DFT results

Within DFT-r2SCAN, Fe₃IrCd (space group P4/nmm) is found to have a calculated density of 11.15 g cm⁻³, an energy above the convex hull of competing phases of 92 meV/atom, a cohesive energy Ec of 4.48 eV/atom and a Fermi-level density of states of 0.50 per eV per atom. Within DFT-r2SCAN, CaScCF (space group Pmmn) is found to have a calculated density of 2.99 g cm⁻³, an energy above the convex hull of competing phases of 67 meV/atom and a cohesive energy Ec of 5.49 eV/atom. BaSr₅As₃ (space group P1) was studied in DFT-r2SCAN, where its calculated density equals 4.08 g cm⁻³, its energy above the convex hull of competing phases equals 48 meV/atom and its cohesive energy Ec equals 3.27 eV/atom. Within r2SCAN+rVV10, LiInPo₂ (space group P4̄m2) is found to have a calculated density of 6.36 g cm⁻³ and a cohesive energy Ec of 2.81 eV/atom.